Computed values

## monoclinic intermetallic Nb<sub>5</sub>Ta in C2/m
GGA-PBEsol results
bulk modulus K: 187 GPa

## tetragonal intermetallic WRu<sub>2</sub>Co in P4/mmm
GGA-PBEsol results
bulk modulus K: 328 GPa

## cubic strontium hexafluorosilicate in Fm-3m
GGA-PBEsol results
bulk modulus K: 59 GPa

## monoclinic magnesium tantalum nitride Mg<sub>2</sub>TaN<sub>3</sub> in C2/c
PET-MAD-S 1.6+D3(BJ) (machine-learned potential) results
bulk modulus K: 144 GPa

## cubic cesium mercury lead chloride Cs<sub>2</sub>HgPbCl<sub>6</sub> in Fm-3m
GGA-PBEsol results
bulk modulus K: 30 GPa

## cubic strontium tin oxide Sr<sub>6</sub>SnO<sub>8</sub> in Fm-3m
GGA-PBEsol results
bulk modulus K: 91 GPa

## CuIn3N2S2 in P-4m2
HSE12s results
bulk modulus K: 101 GPa

## rhombohedral cesium rubidium beryllium phosphide Cs<sub>2</sub>Rb<sub>2</sub>BeP<sub>2</sub> in R-3m
PET-OMAD-S (machine-learned potential) results
bulk modulus K: 15 GPa

## orthorhombic Al<sub>2</sub>InP<sub>2</sub>N in Imm2
GGA-PBEsol results
bulk modulus K: 100 GPa

## rhombohedral tungsten carbide W<sub>4</sub>C<sub>3</sub> in R3m
PET-OMat-S (machine-learned potential) results
bulk modulus K: 339 GPa

## cubic intermetallic TiRuRhSn in F-43m
PET-MAD-S 1.6 (machine-learned potential) results
remark: doubtful: the cell is unstable against strain in DFT
bulk modulus K: 184 GPa

## tetragonal ordered Nb<sub>4</sub>CuAl<sub>0.5</sub>In<sub>0.5</sub> in P422
GGA-PBEsol results
bulk modulus K: 173 GPa

## Al2GeSe in I-42d
GGA-PBEsol results
bulk modulus K: 60 GPa

## monoclinic intermetallic Ba<sub>2</sub>SrCa<sub>3</sub>Mg<sub>6</sub> in C2/m
r²SCAN results
bulk modulus K: 20 GPa

## orthorhombic intermetallic Ni<sub>4</sub>InSn<sub>7</sub> in Amm2
PET-OMat-S (machine-learned potential) results
bulk modulus K: 84 GPa

## monoclinic BiLi<sub>2</sub>SbS<sub>4</sub> in P2/m
GGA-PBEsol results
bulk modulus K: 48 GPa

## orthorhombic ZnMgSiS<sub>4</sub> in Imma
BEEF-vdW results
bulk modulus K: 78 GPa

## tetragonal intermetallic SrAgIn<sub>2</sub>Sn in I4mm
GGA-PBEsol results
bulk modulus K: 51 GPa

## Cd2Hg2SeS3 in C2
Stillinger-Weber (force field) results
bulk modulus K: 61 GPa

## cubic intermetallic LiZrRhPb in F-43m
LDA results
bulk modulus K: 137 GPa

## Pd4Au4Ge in I4/mmm
HSE12s results
bulk modulus K: 116 GPa

## monoclinic zirconium germanate in C2/m
GGA-PBEsol results
bulk modulus K: 141 GPa
measured: ZrGeO4 (I41/a): bulk modulus = 238 GPa

## Fe6SiGe2 in P-62m
MACE-MPA-0 (machine-learned potential) results
bulk modulus K: 161 GPa

## RbCsAgAu3P2 in Cm
PET-OMat-S (machine-learned potential) results
bulk modulus K: 26 GPa

## triclinic Hg<sub>6</sub>S<sub>2</sub>TeSe<sub>3</sub> in P1
PET-MAD-S 1.6 (machine-learned potential) results
bulk modulus K: 47 GPa

## monoclinic AlIn<sub>2</sub>NAs<sub>2</sub> in Cm
PET-OMAD-S (machine-learned potential) results
bulk modulus K: 77 GPa

## hexagonal Sc<sub>2</sub>AsSe in P6<sub>3</sub>/mmc
GGA-PBEsol results
bulk modulus K: 91 GPa

## tetragonal HgCu<sub>2</sub>SiS<sub>4</sub> in I-42m
GGA-PBEsol results
bulk modulus K: 85 GPa

## tetragonal TlLi<sub>2</sub>AsS<sub>4</sub> in I-42m
MACE-MPA-0 (machine-learned potential) results
bulk modulus K: 24 GPa

## trigonal lithium bismuth chloride LiBiCl<sub>6</sub> in P312
LDA results
bulk modulus K: 35 GPa

## rhombohedral cesium potassium gold antimonide Cs<sub>3</sub>K<sub>2</sub>AuSb<sub>2</sub> in R-3m
GGA-PBEsol results
bulk modulus K: 16 GPa

## In4AlAs5 in I-4m2
GGA-PBEsol results
bulk modulus K: 58 GPa